Computed values

| compound | symmetry | case | method | remark | result |
|---|---|---|---|---|---|
| hexagonal MnSn | P6/mmm, no. 191 | - | PBEsol+DMFT | - | largest long-lived d-shell local moment in the paramagnetic state 2.549 μ_B; maximum short-time (τ = 0) d-shell moment 2.983 μ_B |
| rhombohedral Pb2TaRuO6 | R-3, no. 148 | - | PBEsol+DMFT | - | largest long-lived d-shell local moment in the paramagnetic state 0.872 μ_B; maximum short-time (τ = 0) d-shell moment 1.371 μ_B |
| hexagonal Mn3Ge | - | - | PBEsol+DMFT | - | largest long-lived d-shell local moment in the paramagnetic state 3.096 μ_B; maximum short-time (τ = 0) d-shell moment 3.375 μ_B |
| monoclinic NaLiV2Se4 | C2/m, no. 12 | - | PBEsol+DMFT | - | largest long-lived d-shell local moment in the paramagnetic state 0.176 μ_B; maximum short-time (τ = 0) d-shell moment 1.921 μ_B |
| monoclinic FeNb2S6 | C2/m, no. 12 | 2D slab, layer count 1 | PBEsol+DMFT | - | largest long-lived d-shell local moment in the paramagnetic state 2.137 μ_B; maximum short-time (τ = 0) d-shell moment 2.425 μ_B |
| Ba2NiSbO6 | Fm-3m | Si substituting for Sb, 1 in 4 | PBEsol+DMFT | - | largest long-lived d-shell local moment in the paramagnetic state 0.494 μ_B; maximum short-time (τ = 0) d-shell moment 1.354 μ_B |
| B2 CoGa | Pm-3m | Al substituting for Co, 1 in 16 | PBEsol+DMFT | - | largest long-lived d-shell local moment in the paramagnetic state 0.288 μ_B; maximum short-time (τ = 0) d-shell moment 1.388 μ_B |
| monoclinic Mn4CrO8 | C2/m, no. 12 | nickel on the manganese site (site 2 of 3), substituted fraction x = 1/8 | PBEsol+DMFT | not the ground state | largest long-lived d-shell local moment in the paramagnetic state 4.790 μ_B; maximum short-time (τ = 0) d-shell moment 4.812 μ_B |
| hexagonal Cr4AuGeC2 | P-6m2, no. 187 | - | PBEsol+DMFT | - | largest long-lived d-shell local moment in the paramagnetic state 0.474 μ_B; maximum short-time (τ = 0) d-shell moment 2.005 μ_B; mass enhancement m*/m 1.374 |
| monoclinic NiBiF5 | C2/c, no. 15 | - | PBEsol+DMFT | not the ground state | largest long-lived d-shell local moment in the paramagnetic state 1.931 μ_B; maximum short-time (τ = 0) d-shell moment 1.948 μ_B |
| Ir3Co | Pmmm | - | PBEsol+DMFT | - | largest long-lived d-shell local moment in the paramagnetic state 0.500 μ_B; maximum short-time (τ = 0) d-shell moment 1.570 μ_B |
| tetragonal Fe2Pt (001) | I4_1/amd, no. 141 | 5.6 Å thick film | PBEsol+DMFT | - | largest long-lived d-shell local moment in the paramagnetic state 2.639 μ_B; maximum short-time (τ = 0) d-shell moment 2.840 μ_B |
| tetragonal Ti3VC2N2 | P4/mmm, no. 123 | tungsten on the vanadium site, substituted fraction x = 1/4 | PBEsol+DMFT | - | largest long-lived d-shell local moment in the paramagnetic state 0.325 μ_B; maximum short-time (τ = 0) d-shell moment 1.785 μ_B |
| orthorhombic TlIn3Cu2Cl4Br4 | Amm2, no. 38 | - | PBEsol+DMFT | - | largest long-lived d-shell local moment in the paramagnetic state 0.002 μ_B; maximum short-time (τ = 0) d-shell moment 0.154 μ_B; mass enhancement m*/m 1.000 |
| D019 MoCo3 | P6_3/mmc, no. 194 | - | PBEsol+DMFT | - | largest long-lived d-shell local moment in the paramagnetic state 0.235 μ_B; maximum short-time (τ = 0) d-shell moment 1.766 μ_B |
| stannite-type CuMn2InSe4 | I-42m, no. 121 | - | PBEsol+DMFT | - | largest long-lived d-shell local moment in the paramagnetic state 4.791 μ_B; maximum short-time (τ = 0) d-shell moment 4.813 μ_B |
| tetragonal TiMn2Al | P4/mmm, no. 123 | - | PBEsol+DMFT | - | largest long-lived d-shell local moment in the paramagnetic state 1.652 μ_B; maximum short-time (τ = 0) d-shell moment 2.480 μ_B |
| Heusler HfCo2Sn | Fm-3m | - | PBEsol+DMFT | - | largest long-lived d-shell local moment in the paramagnetic state 0.524 μ_B; maximum short-time (τ = 0) d-shell moment 1.433 μ_B |
| monoclinic ZrNi2Al5 | C2/m, no. 12 | hafnium on the zirconium site, substituted fraction x = 1/4 | PBEsol+DMFT | - | largest long-lived d-shell local moment in the paramagnetic state 0.029 μ_B; maximum short-time (τ = 0) d-shell moment 0.924 μ_B |
| orthorhombic CaMn2NP (100) | Cmcm, no. 63 | 7.1 Å thick film | PBEsol+DMFT | - | largest long-lived d-shell local moment in the paramagnetic state 3.523 μ_B; maximum short-time (τ = 0) d-shell moment 3.704 μ_B |
| L21 GdPd2In (110) | - | 7.1 Å thick film | PBEsol+DMFT | - | largest long-lived d-shell local moment in the paramagnetic state 0.019 μ_B; maximum short-time (τ = 0) d-shell moment 0.724 μ_B; mass enhancement m*/m 1.007 |
| cubic TiCo4Cu | F-43m, no. 216 | - | PBEsol+DMFT | - | largest long-lived d-shell local moment in the paramagnetic state 0.525 μ_B; maximum short-time (τ = 0) d-shell moment 1.625 μ_B |
| tetragonal YMo2Si2C | P4/mmm, no. 123 | gallium on the silicon site, substituted fraction x = 1/16 | PBEsol+DMFT | - | largest long-lived d-shell local moment in the paramagnetic state 0.141 μ_B; maximum short-time (τ = 0) d-shell moment 1.719 μ_B |
| trigonal V2W3C2N3 | P3m1, no. 156 | antimony on the tungsten site (site 3 of 3), substituted fraction x = 1/12 | PBEsol+DMFT | - | largest long-lived d-shell local moment in the paramagnetic state 0.110 μ_B; maximum short-time (τ = 0) d-shell moment 1.714 μ_B |